Calculated properties

[r²SCAN with HSE06 band edges] Ca3Al2O6 (space group I4/mmm), oxygen self-interstitial (remark: further charges may be stable): transition level above valence band (-1/-2) = 0.90 eV, transition level below conduction band (-1/-2) = 3.31 eV
[r²SCAN+U] Ba2CrO4(100) slab (space group Pnma), outermost layer Ba, subsurface 3 O, Cr and BaO: surface energy = 0.8 J/m2
[DFT (r2SCAN)] Ba2Cu(PO4)2 (space group C2/m), (001) surface, ending in O over O and Ba: surface energy = 0.4 J/m2
[r²SCAN+rVV10 with HSE06 band edges] LaPdBi (space group F-43m), Sb on Bi's site, in the growth that favours it most: formation energy with Fermi level at valence band top (charge 0) = 0.07 eV
[DFT (r2SCAN)] Magnéli phase V8O15(011) slab, outermost layer O, subsurface O and 2 O: work function = 4.9 eV
[r²SCAN with HSE06 band edges] Zn2GaO2N (space group Cmc2_1), missing oxygen atom (remark: further charges may be stable): zero phonon line (electron capture at charge +1) = 1.33 eV, relaxation energy (electron capture at charge +1) = 0.83 eV, mean phonon energy (electron capture at charge +1) = 30 meV, lower bound on the Huang Rhys factor (electron capture at charge +1) = 27.5, classical barrier to nonradiative capture (electron capture at charge +1) = 0.08 eV
[hybrid DFT (HSE06)] alpha-quartz SiO2 (space group P3221), B on Si's site next to interstitial Na (remark: shallow levels aren't counted): highest stable charge = 1 e
[r²SCAN+rVV10] GaSe0.75Te0.25 (space group P6_3/mmc), random-alloy phase: mean nearest neighbour distances (Ga–Te) = 2.63 Å, mean nearest neighbour distances (Ga–Se) = 2.47 Å
[hybrid DFT (HSE06)] Cu2HgSiTe3Se(110) slab (space group Cm), outermost layer half a layer of Hg, subsurface Te, Cu and Te, from the bulk band edges: electron affinity = 4.3 eV
[r²SCAN with HSE06 band edges] half-Heusler VRuSb, interstitial hydrogen atom (remark: further charges may be stable): transition level above valence band (+1/-1) = 1.09 eV, transition level below conduction band (+1/-1) = 0.07 eV
[hybrid DFT (HSE06)] Y4Zr3O12 (space group P1), (10-2) surface, ending in 3 O over 2 O, from the bulk band edges: electron affinity = 1.1 eV
[r²SCAN with HSE06 band edges] Ge5Si11 (space group P1), interstitial hydrogen atom, in the growth environment that most promotes this defect: formation energy with Fermi level in mid gap = 2.18 eV
[RPA+ on r²SCAN's orbitals] ZnTe, interstitial hydrogen (H_i) diffusion, -1 charge state (remark: this method missed its lab check): migration barrier (in all three dimensions) = 1.01 eV
[r²SCAN+rVV10 with HSE06 band edges] Al2BiSb (space group I-42d), antimony-on-aluminum antisite defect, in the growth environment that most promotes this defect: formation energy with Fermi level at valence band top (charge +2) = 1.00 eV, formation energy with Fermi level at valence band top (charge +1) = 1.38 eV, formation energy with Fermi level at valence band top (charge 0) = 2.10 eV, formation energy with Fermi level at valence band top (charge -1) = 3.31 eV, formation energy with Fermi level at valence band top (charge -2) = 4.61 eV, formation energy with Fermi level at valence band top (charge -3) = 6.38 eV
[DFT (r2SCAN)] LiRhGa2 (space group Fm-3m), (110) surface, ending in LiRhGa2 over LiRhGa2: outer atoms move out from slab middle (Li) = 0.85 Å, outer atoms move out from slab middle (Rh) = -0.11 Å, outer atoms move out from slab middle (Ga) = 0.02 Å
[DFT (r2SCAN)] baddeleyite-type HfO2, complex formed by oxygen-site sulfur and a missing oxygen atom (remark: a level of S_O–v_O may be missing): transition level above valence band (+4/+2) = 0.82 eV, transition level above valence band (+2/+1) = 3.48 eV, transition level above valence band (+1/0) = 3.71 eV, transition level above valence band (0/-2) = 4.53 eV